Simulation summary

Crystal	Symmetry	Functional	Result
CaLaCo4B4	P4/mmm	r2SCAN+rVV10	principal component of the electric field gradient at the lanthanum nucleus -25.50 10²¹ V/m²; EFG asymmetry parameter η at La 0.00; highest ¹³⁹La NQR frequency 27.21 MHz; ¹³⁹La quadrupolar coupling constant 127.0 MHz
La3CaSi8	P-4m2	r2SCAN+rVV10	principal component of the electric field gradient at the lanthanum nucleus -1.93 10²¹ V/m²; EFG asymmetry parameter η at La 0.00; highest ¹³⁹La NQR frequency 2.06 MHz; ¹³⁹La quadrupolar coupling constant 9.64 MHz
SnLa3	Pm-3n	r2SCAN+rVV10	principal component of the electric field gradient at the lanthanum nucleus 20.92 10²¹ V/m²; EFG asymmetry parameter η at La 0.00; highest ¹³⁹La NQR frequency 22.33 MHz
SnLa2	I4/mcm	r2SCAN+rVV10	principal component of the electric field gradient at the lanthanum nucleus 12.80 10²¹ V/m²; EFG asymmetry parameter η at La 0.71; highest ¹³⁹La NQR frequency 12.92 MHz